Simulation summary

HSE06 predicts that GaScN2 (space group R3m, No. 160) has a calculated band gap of 3.33 eV. PBE gives MgZn3Sn2Si2N8 (space group C2, No. 5) a calculated band gap of 1.38 eV. PBE+D3 predicts that AgLi3 (space group Fm-3m) has a calculated band gap of 0.00 eV. r2SCAN+SOC predicts that the (11-20) surface plane of MoRu (space group P-6m2, No. 187) (4.1 Å slab) has a calculated band gap of 0.00 eV. In the lab, bulk Mo0.5Ru0.5 (alloy) shows a band gap of 0 eV (a metal, no gap). HSEsol gives the (110) surface plane of NaAgO (space group F-43m, No. 216) (8.1 Å slab) a calculated band gap of 1.05 eV. PBE gives the (110) surface of MoReS2Te2 (space group Imm2) (10.0 Å film) a calculated band gap of 0.18 eV. HSE06 gives CdZn4Te5 (space group Cm) a calculated band gap of 1.87 eV. HSE06@PBE gives the (111) surface of C (space group Fd-3m) (22.6 Å film, hydrogen-capped) a calculated band gap of 3.18 eV. Experimentally, bulk C (diamond, Fd-3m) has a band gap of 5.4 eV (298 K). HSE06@PBE gives Mo3Se2S4 (space group P1, No. 1) a calculated band gap of 1.22 eV. HSE06@PBE gives the (110) surface plane of GaNbO4 (gallium orthoniobate) (space group C2/m, No. 12) (10.8 Å slab) a calculated band gap of 5.38 eV. HSEsol predicts that the (10-10) surface plane of Mg2CdO3 (space group P-3m1, No. 164) (10.6 Å slab) has a calculated band gap of 0.45 eV. PBEsol gives the (001) surface plane of Si (elemental silicon) (hydrogen-terminated film, 21.7 Å thick) a calculated band gap of 0.68 eV. Experimentally, bulk Si (Fd-3m) has a band gap of 1.1 eV (bulk).